Calculated properties

[DFT (PBE)] ordered Mg0.75Hg0.25F2 in P2/m, monoclinic: computed bandgap energy = 2.67 eV
[DFT (PBEsol)] ScVSiGe in Pmc2_1, orthorhombic: enthalpy of formation = -0.52 eV atom⁻¹
[DFT (PBEsol)] MoZn7 in Fm-3m, cubic, substitutional Li on the Zn site (next to 12 Zn), 1/28 substitution: substitution energy E_sub = -1.18 eV
[DFT (PBEsol)] Sr2CN2Cl2 in C2/m, monoclinic, (010) surface plane, 6.3 Å slab: electron affinity (EA) = 1.54 eV
[DFT (PBEsol)] RuPtAl2 in Fm-3m, cubic, substitutional Ga on the Al site, x_Ga = 25%: N(E) within ~0.4 eV of EF = 0.373 states/eV per atom
[DFT (PBEsol)] ordered Mg0.6Zn0.4O in I4/mmm, tetragonal, substitutional Bi on the Mg site (site 1 of 2), 1/15 substitution: a = 3.022 Å, c-axis lattice parameter = 21.83 Å, doped-site bond distance d_avg, averaged over the 6 nearest neighbours = 2.313 Å, change in cell volume per atom = 4.874 %
[PET-OMat-S (machine-learned potential)] Cd2Zn3S3Te2 in R3m, rhombohedral, (11-20) surface plane, 4.2 Å slab: surface formation energy = 0.12 J/m^2
[mBJ] CdZnSn2O6 in R3: computed widest band gap in the vicinity of the Fermi level = 3.085 eV, computed gap between the highest occupied and lowest unoccupied levels = 3.085 eV